{"formula": "tetragonal Al3Fe4Ge", "sg": "P4/mmm, no. 123", "case": "(100)-oriented surface, top layer a half layer of Fe, then Al3Ge", "xc": "r2SCAN", "surface energy γ [J/m²]": 1.99}
{"formula": "tetragonal AgCuZn2", "sg": "P4/mmm, no. 123", "case": "(001)-oriented surface, top layer Ag, then Zn and, on the other side, top layer Zn, then Cu", "xc": "r2SCAN", "surface energy averaged over both terminations [J/m²]": 1.15, "tensile surface stress averaged over both faces and all in-plane directions [N/m]": 1.7}
{"formula": "monoclinic P4Ti7", "sg": "C2/m, no. 12", "case": "(001)-oriented surface, top layer Ti, then TiP", "xc": "r2SCAN", "WF [eV]": 3.55}
{"formula": "MnInGaF6", "sg": "P312", "case": "(0001) surface, ending in half a plane of In over 3 F", "xc": "r²SCAN+U", "isotropic part of the surface stress tensor (positive for tension) [N/m]": 0.2}
{"formula": "monoclinic GaInO4Zn", "sg": "P2/m, no. 10", "case": "Li(Zn)–V(Ga) center, modeled as an ordered alloy", "xc": "HSE06", "remark": "the host may rearrange around Li_Zn–v_Ga(+1); Li_Zn–v_Ga(0) can rearrange into a lower defect; Li_Zn–v_Ga can rearrange into a lower defect", "(0/+) charge transition level above the VBM [eV]": 0.86, "(0/+) charge transition level below the CBM [eV]": 2.13}
{"formula": "alpha-Al2O3", "sg": "R-3c", "case": "Mg on Al's site next to interstitial Cu", "xc": "HSE06", "remark": "Mg_Al–Cu_i(+2) can rearrange into a lower defect; Mg_Al–Cu_i can rearrange into a lower defect", "(+/2+) charge transition level above the VBM [eV]": 1.22, "(+/2+) charge transition level below the CBM [eV]": 6.89}
{"formula": "orthorhombic Cu4Sn4Y3", "sg": "Immm, no. 71", "case": "(001)-oriented surface, top layer a half layer of Y, then 2 Cu and, on the other side, top layer a half layer of Y, then YSn2", "xc": "r2SCAN", "surface energy averaged over both terminations [J/m²]": 1.29, "tensile surface stress averaged over both faces and all in-plane directions [N/m]": 0.2}
{"formula": "tetragonal HKNa2O2", "sg": "I4mm, no. 107", "case": "point defect V(K), optimal growth conditions for forming the defect", "xc": "r²SCAN with HSE06 band edges", "remark": "further charges may be stable", "E_f(q = 0, E_F = E_VBM) [eV]": 0.94, "E_f(q = -1, E_F = E_VBM) [eV]": 2.22}